| Formula | System | Theory | Remark | Result |
|---|---|---|---|---|
| p(2×2) asymmetric-dimer phase of bare Ge(100) | band of the torsion of CH3 bonded to N (mixed with the skeletal bend at Hf bonded to two Ge and three N; 4 modes per cell) at the reacting site after the step Hf(NMe2)4 → Hf(NMe2)3* + NMe2*, simulation cell of 1.3 nm² | rev-vdW-DF2 | the product may have lower forms | intensity-weighted band center in the harmonic approximation 309 1/cm |
| SiO$_{2}$(101) (α-cristobalite, 4.9 single silanols/nm²) | band of the Ru-C stretch of CH bonded to two C and Ru (mixed with the skeletal bend at C bonded to three C and Ru; skeletal bend at Ru bonded to five C and two O; one mode per cell) at the reacting site after the step O-H* + Ru(EtCp)(dmpd) → O-Ru(dmpd)* + EtCpH (dmpd = 2,4-dimethylpentadienyl), simulation cell of 1.6 nm² | rev-vdW-DF2 | such values missed their lab check in r2SCAN+rVV10; the product may have lower forms | harmonic frequency 446 1/cm |